Simulation summary

AgCl5FTe [I4mm] by PET-MAD-S 1.6 (machine-learned potential) (remark: doubtful: the cell and its end members may not have kept one structure) => mixing energy relative to AgTeF6 and AgTeCl6 in the Fm-3m structure 8.285 meV/atom
As2BaFeMn [I-4m2] by PET-OMat-S (machine-learned potential) (remark: doubtful: it relaxed to a cell whose proportions differ from the given one's by over 8%) => Hill-averaged shear modulus GH 37.30 GPa, Hill-averaged Young's modulus 89.79 GPa, second-order elastic constant C11 99.87 GPa, second-order elastic constant C12 8.24 GPa, second-order elastic constant C13 37.68 GPa, second-order elastic constant C33 90.59 GPa
WSTe [Imm2], sheet, 2 layers by HISS => ionization potential (IP) 5.28 eV
beta-B2Mo, Ru-on-Mo substitution, 1 in 8 by DFT-r2SCAN => DOS near EF (about ±0.4 eV) 0.270 states/eV per atom
Zr3NO [R-3], (0001) surface, 15.6 Å film by DFT-r2SCAN => DOS near EF (about ±0.2 eV) 0.515 states/eV per atom
Al2In3P5 [C2] by MACE-MPA-0+D3(BJ) (machine-learned potential) => bulk modulus B0 89 GPa
Rh8Ru [I4/mmm] by DFT-r2SCAN => DOS near EF (about ±0.2 eV) 1.067 states/eV per atom
CoSiTi [P-62m], Mg-on-Ti substitution, 16.7% Mg by LAK => DOS near EF (about ±0.4 eV) 0.563 states/eV per atom
BrCl3Fr3K [Amm2] by DFT-HSE06 => volume 44.2 Å^3/atom
CoNi2Pt2 [R3m] by DFT-PBEsol => bulk modulus B0 248 GPa
CSi [P4_2/mnm] by PET-OMat-S (machine-learned potential) => second-order elastic constant C44 152.5 GPa, polycrystalline Poisson's ratio ν (Hill average) 0.189, empirically estimated Vickers hardness 22.50 GPa, longitudinal sound velocity vl (polycrystalline) 11.30 km/s, transverse sound velocity vt of the polycrystalline aggregate 6.997 km/s, elastic Debye temperature θD 1035 K; vs experiment: CSi (hexagonal, P63mc): Knoop hardness = 2400 kgf/mm²; CSi (phase not stated): longitudinal speed of sound = 11.6 km/s, transverse speed of sound = 7.3 km/s, Debye temperature = 1200 K (298 K); CSi (α, wurtzite, P63mc): Poisson's ratio = 0.16
Mn2Zn5 [C2/c] by DFT-PBEsol (remark: not the ground state) => DOS near EF (about ±0.4 eV) 0.604 states/eV per atom, spin polarization near the Fermi level -33.88 %, Hill-averaged shear modulus GH 50.50 GPa, Hill-averaged Young's modulus 130.1 GPa, maximum local spin moment 2.807 μB, polycrystalline Poisson's ratio ν (Hill average) 0.288
CuPtZr4 [P4/mmm] by r2SCAN+rVV10 => DOS near EF (about ±0.4 eV) 0.666 states/eV per atom
Ba2Ca3Sr2 (001) surface [P-1], 17.4 Å film by DFT-HSE06 => theoretical energy band gap 0.00 eV
Cu2GaY2 (110) surface [Cmmm], 11.6 Å film by DFT-PBEsol => surface energy σ 1.48 J/m^2
BaSi2 [P4332], Re substituting for Si, 1 in 16 by vdW-DF2 (remark: doubtful: it includes the strain energy of another functional's geometry) => energy of substitution 1.12 eV
Ga3In2P3S3 [Pm], neutral P vacancy (next to 4 Ga), 33-atom cell by DD-RSH-CAM => theoretical E_gap (HOMO-LUMO) 0.000 eV
Ca3Ga3HfIr3Ti2 [Imm2] by r2SCAN+SOC (remark: doubtful) => harmonic mean of the directional hole effective masses 0.797 mₑ
Cd5Mg3Se8 [Pm], neutral Se vacancy (site 2 of 6), 32-atom cell by WC => theoretical widest DOS gap near the Fermi level EF 1.832 eV, theoretical E_gap (HOMO-LUMO) 1.832 eV
Al3Zn4 [P6_3/m], neutral Zn vacancy (next to 3 Al and 9 Zn), 28-atom cell by DFT-r2SCAN => average outward breathing displacement of the defect's nearest neighbours -0.054 Å, greatest distance moved by any host atom 0.084 Å
Mg2SeTe [I-42d], (110) surface, 8.8 Å film by MACE-MPA-0 (machine-learned potential) => surface energy σ 0.36 J/m^2
rock salt OSr [Fm-3m], vanadium-on-Sr substitution, 1 in 16 by B1WC => theoretical E_gap (HOMO-LUMO) 2.278 eV, total spin magnetic moment of the cell 3 μB, maximum local spin moment 2.582 μB
Ba2MgZn3Si4 [P-4m2], Sr substituting for Ba, 1 in 8 by DFT-HSE06 => energy of substitution 0.04 eV
Ag2AlTe3 (010) surface [Cc], 19.9 Å film by DFT-HSE06 => WF 5.75 eV